Calculated properties

When the reaction O-SiMe2(NMe2)* + H → O-SiMe(NMe2)* + CH4 (ligand's removal by a hydrogen atom; following O-H* + SiMe2(NMe2)2 → O-SiMe2(NMe2)* + HNMe2; the grafted Si is bonded to one O of the surface) on OH-terminated α-cristobalite SiO2(101), 4.9 single SiOH/nm² (slab model with a 1.63 nm² lateral cell) is calculated with r2SCAN+rVV10, the Bader charge of reacting Si (TS) is 2.63 e, the Bader charge of reacting C (TS) is -0.36 e and the Bader charge of reacting H (TS) is -0.09 e. We ran transition-state theory on r2SCAN+rVV10 on the reaction SiMe(NMe2)3 → C7H20N3Si* + H* (by C-H scission, with the H going to the surface's N; SiMe(NMe2)3 = tris(dimethylamino)(methyl)silane) on bare TiN(100) (1.16 nm² cell, gas at 10 Pa) (remark: this method missed its lab check on sticking probabilities; the product can fall back, so it assumes a further step that takes 1 s; with estimated vibrations) and found that its log10 of the site-normalised net rate (s⁻¹) at 150 °C, parallel reactions not considered is -14.2, its log10 of the site-normalised net rate (s⁻¹) at 250 °C, parallel reactions not considered is -15.0, its log10 of the site-normalised net rate (s⁻¹) at 350 °C, parallel reactions not considered is -15.6 and its log10 of the site-normalised net rate (s⁻¹) at 450 °C, parallel reactions not considered is -15.9.